DFT results

## Na2BaSiS4 in I-42m
DFT-PBEsol results
formation energy per atom: -1.35 eV atom⁻¹

## tetragonal AuPd3Fe2 in P4/mmm
DFT-HSE06 results
V/N: 15.1 Å³ per atom

## B20 PtAl in P213, +2.4% uniaxial strain along [111]
DFT-PBEsol results
density of electronic states g(E) within roughly 0.2 eV on either side of the Fermi level: 0.207 states/eV per atom
strain energy per atom: 5.157 meV atom⁻¹
uniaxial stress (tension positive): 4.686 GPa

## tetragonal Al3Mn4Si in P4/mmm, biaxially strained by +2.25% in the (001) plane
MACE-MPA-0 (machine-learned potential) results
V/N: 12.6 Å³ per atom

## Au3In in Pmmn
WC results
density of electronic states g(E) within roughly 0.2 eV on either side of the Fermi level: 0.313 states/eV per atom

## tetragonal In2PTe in P4/mmm
DFT-PBEsol results
V/N: 24.7 Å³ per atom

## tetragonal Na4LuLa3O4 in I4mm
optPBE-vdW results
calculated VBM–CBM gap: 0.00 eV

## cubic GaPdZrMg in F-43m
HSEsol+SOC results
density of electronic states g(E) within roughly 0.2 eV on either side of the Fermi level: 0.342 states/eV per atom
avg. Fermi velocity vF: 6.780 10⁵ m/s

## La2Au4Zn3Cd in C222
WC results
density of electronic states g(E) within roughly 0.4 eV on either side of the Fermi level: 0.538 states/eV per atom

## rhombohedral Ga4InAs3Sb2 in R3m
SevenNet-l3i5 (machine-learned potential) results
remark: without LO-TO splitting
top zone-centre optical mode: 227 1/cm

## trigonal Pb3STe2 in P-3m1
LC-ωPBE results
calculated direct band gap: 4.257 eV

## trigonal ordered Zr0.5Ti0.5O in P321
DFT (LDA) results
remark: doubtful: it includes the strain energy of another functional's geometry
formation energy per atom: -3.06 eV atom⁻¹